Calculated properties

Formula, Case, Functional, Remark, Result
"thermal-mode ALD Mo on Mo(111) (precursor: MoOCl4, co-reactant: H2)", "doses: 10 Pa for 2 s then 100 Pa for 10 s, with 5 s purges", a mean-field microkinetic model on r2SCAN+rVV10//rev-vdW-DF2 (worse than guessing on published processes), "this model missed its lab check; a real surface may go on oxidising; etching; that may be false, as this functional puts deposition too far uphill", net Mo gain per ALD cycle at a substrate temperature of 300 °C -0.47 atoms/nm²; net Mo gain per ALD cycle at a substrate temperature of 400 °C -1.4 atoms/nm²
"MoSi2 thermal ALD using MoCl5 as the first precursor and SiH3N(CH3)2 as the second, on the Mo/Si-terminated tetragonal MoSi2(110) substrate", "doses: 10 Pa for 2 s then 100 Pa for 10 s, with 5 s purges", a mean-field microkinetic model on r2SCAN+rVV10//rev-vdW-DF2 (worse than guessing on published processes), "this model missed its lab check; some by-products' volatility is assumed; saturation is unsure, as dense layers rebuild the surface; no growth of MoSi2, with solid C favoured; that may be false, as this functional puts deposition too far uphill; the amount may depend on the film's assumed reach", net Mo gain per ALD cycle at a substrate temperature of 100 °C 0.00 atoms/nm²; net Si gain per ALD cycle at a substrate temperature of 100 °C 0.00 atoms/nm²; net Mo gain per ALD cycle at a substrate temperature of 200 °C 0.00 atoms/nm²; net Si gain per ALD cycle at a substrate temperature of 200 °C 0.00 atoms/nm²; net Mo gain per ALD cycle at a substrate temperature of 300 °C 0.00 atoms/nm²; net Si gain per ALD cycle at a substrate temperature of 300 °C 0.00 atoms/nm²
"thermal ALD of Mo5Si3 on Si-terminated Mo5Si3(110) from MoO2Cl2, then SiHCl3, then H2", "doses: 10 Pa for 2 s then 100 Pa for 10 s then 100 Pa for 10 s, with 5 s purges", a mean-field microkinetic model on RPBE//rev-vdW-DF2 (worse than guessing on published processes), "this model missed its lab check; some by-products' volatility is assumed; saturation is unsure, as dense layers rebuild the surface; no growth of Mo5Si3, with solid SiO2 favoured; that may be false, as this functional puts deposition too far uphill", net Mo gain per ALD cycle at a substrate temperature of 400 °C -0.043 atoms/nm²; net Si gain per ALD cycle at a substrate temperature of 400 °C -0.026 atoms/nm²